Calculated properties

| compound | symmetry | system | theory | remark | result |
|---|---|---|---|---|---|
| NiCeAs | No. 187 | Sb_As, substituted fraction x = 1/8 | r²SCAN | doubtful: the cells may be in different spin or electronic states, so their differences needn't come from the stated change | near-Fermi-level density of states (DOS, window half-width ≈ 0.4 eV) 0.833 states/eV per atom; spin polarization near EF 66.92 %; net spin magnetisation per cell 8.078 Bohr magnetons; maximum site-projected spin moment 0.884 Bohr magnetons |
| Ga3Cu8Ca3 | No. 2 | - | HSE12 | - | near-Fermi-level density of states (DOS, window half-width ≈ 0.4 eV) 0.305 states/eV per atom |
| Au2GeSb | No. 166 | - | AM05 | - | near-Fermi-level density of states (DOS, window half-width ≈ 0.4 eV) 0.451 states/eV per atom |
| In6Zr | No. 225 | Va_In^×, supercell of 28 atoms | PBEsol | - | near-Fermi-level density of states (DOS, window half-width ≈ 0.4 eV) 0.498 states/eV per atom |
| AgSbTe | No. 12 | - | HSEsol+SOC | doubtful: this method may have relaxed the cell to another structure than the given one | near-Fermi-level density of states (DOS, window half-width ≈ 0.4 eV) 0.150 states/eV per atom |
| NiZn6 | Cmcm | Al substituting for Zn (next to 2 Ni and 7 Zn), 1 in 24 | PBEsol | - | near-Fermi-level density of states (DOS, window half-width ≈ 0.4 eV) 0.265 states/eV per atom |
| Cu2PtMn | No. 139 | Ga_Cu, 6.25% Ga doping | PBEsol | - | near-Fermi-level density of states (DOS, window half-width ≈ 0.4 eV) 0.410 states/eV per atom; spin polarization near EF -17.03 %; net spin magnetisation per cell 32.4 Bohr magnetons; maximum site-projected spin moment 3.670 Bohr magnetons |
| TlRuOCl4 | - | Se_Cl in a sheet, substituted fraction x = 1/16 | PBEsol | - | near-Fermi-level density of states (DOS, window half-width ≈ 0.4 eV) 0.390 states/eV per atom |
| Os2LaB2 | No. 70 | - | SCAN+rVV10 | - | near-Fermi-level density of states (DOS, window half-width ≈ 0.4 eV) 0.418 states/eV per atom |
| Ni2Pt4GeSi2 | No. 6 | - | r²SCAN | - | near-Fermi-level density of states (DOS, window half-width ≈ 0.4 eV) 0.261 states/eV per atom |
| Ag3RhSc2Mg2 | No. 139 | - | HSE06 | - | near-Fermi-level density of states (DOS, window half-width ≈ 0.4 eV) 0.484 states/eV per atom; ΔH_mix relative to Sc4RhAg3 (P4/mmm) and Mg4RhAg3 (P4/mmm) -5.350 meV atom⁻¹ |
| VCo3 | Pm-3m | Pb substituting for V, 1 in 8 | r²SCAN+SOC | - | near-Fermi-level density of states (DOS, window half-width ≈ 0.4 eV) 0.906 states/eV per atom |
| ZnIr2Sc4 | No. 12 | - | PBEsol | - | near-Fermi-level density of states (DOS, window half-width ≈ 0.4 eV) 0.695 states/eV per atom |
| Pd12CuIn3 | P4/mmm | - | vdW-DF3-opt1 | - | near-Fermi-level density of states (DOS, window half-width ≈ 0.4 eV) 0.807 states/eV per atom |
| ordered PtGe0.5Si0.5 | No. 51 | Ga_Ge, 25% Ga doping | PBEsol | - | near-Fermi-level density of states (DOS, window half-width ≈ 0.4 eV) 0.150 states/eV per atom |
| Pd3Sb2S2 | No. 199 | - | MN12-SX | - | near-Fermi-level density of states (DOS, window half-width ≈ 0.4 eV) 0.198 states/eV per atom |
| CsCl-type AlPd | - | Au_Pd, substituted fraction x = 1/16 | MS0 | - | near-Fermi-level density of states (DOS, window half-width ≈ 0.4 eV) 0.319 states/eV per atom |
| ordered Hf0.5Ti0.5N | No. 194 | Hf_Ti^×, supercell of 32 atoms | HSE06 | - | near-Fermi-level density of states (DOS, window half-width ≈ 0.4 eV) 0.065 states/eV per atom |
| BiCuPd14 | No. 38 | Cu_Pd^× (site 6 of 7), supercell of 32 atoms | r²SCAN+SOC | - | near-Fermi-level density of states (DOS, window half-width ≈ 0.4 eV) 1.212 states/eV per atom |
| ordered Sn0.25Ge0.75 | No. 166 | Ge_Sn^×, supercell of 32 atoms | r²SCAN | - | near-Fermi-level density of states (DOS, window half-width ≈ 0.4 eV) 0.058 states/eV per atom |
| La2PoTe | No. 123 | - | AM05+SOC | - | near-Fermi-level density of states (DOS, window half-width ≈ 0.4 eV) 0.754 states/eV per atom |
| Pd3Rh | No. 221 | Pd_Rh^×, supercell of 32 atoms | r²SCAN+SOC | - | near-Fermi-level density of states (DOS, window half-width ≈ 0.4 eV) 1.583 states/eV per atom |
| Al3Ni4Hf | No. 123 | Pb_Al (site 3 of 3), substituted fraction x = 1/12 | r²SCAN | - | near-Fermi-level density of states (DOS, window half-width ≈ 0.4 eV) 0.501 states/eV per atom |
| La4PS3 | I4/mmm | - | PBEsol | - | near-Fermi-level density of states (DOS, window half-width ≈ 0.4 eV) 0.476 states/eV per atom; isotropic shear modulus μ (Hill approximation) 46.42 GPa; Hill-averaged Young's modulus 118.3 GPa; elastic tensor component C11 212.9 GPa; elastic tensor component C12 24.43 GPa; elastic tensor component C13 24.57 GPa |
| Al12W2NbTi | No. 47 | - | mBEEF | - | near-Fermi-level density of states (DOS, window half-width ≈ 0.4 eV) 0.344 states/eV per atom |
| MgRhSi2 | Cmcm | neutral Si vacancy, 32-atom cell | HSE06 | - | near-Fermi-level density of states (DOS, window half-width ≈ 0.4 eV) 0.232 states/eV per atom |
| Ga6In2N7Sb | No. 6 | In_i^×, supercell of 32 atoms | r²SCAN | - | near-Fermi-level density of states (DOS, window half-width ≈ 0.4 eV) 0.085 states/eV per atom |
| AuZn3Pt8Ni8Sc4 | No. 42 | - | r²SCAN | - | near-Fermi-level density of states (DOS, window half-width ≈ 0.4 eV) 0.613 states/eV per atom; ΔH_mix relative to ScNi2Pt2Au (Imm2) and ScNi2Pt2Zn (Imm2) -8.818 meV atom⁻¹ |
| In2Rh | No. 123 | Ru_Rh, substituted fraction x = 1/8 | r²SCAN+rVV10 | - | near-Fermi-level density of states (DOS, window half-width ≈ 0.4 eV) 0.453 states/eV per atom |
| IrCu2O5 | C2/c | Se substituting for O (2-fold site), 1 in 30 | HSE06 | - | near-Fermi-level density of states (DOS, window half-width ≈ 0.4 eV) 0.356 states/eV per atom |
| Ga3Ir4ScLa2 | No. 21 | Sr_La, substituted fraction x = 1/6 | r²SCAN | - | near-Fermi-level density of states (DOS, window half-width ≈ 0.4 eV) 0.503 states/eV per atom |
| LaMg2Si2 | No. 123 | Si_i^×, supercell of 40 atoms | HSE06 | - | near-Fermi-level density of states (DOS, window half-width ≈ 0.4 eV) 0.272 states/eV per atom |